DFT results

A 2D slab of GaSe (uniaxial strain of +1% parallel to the shortest primitive vector) was studied in PW91, where its calculated Eg equals 1.71 eV.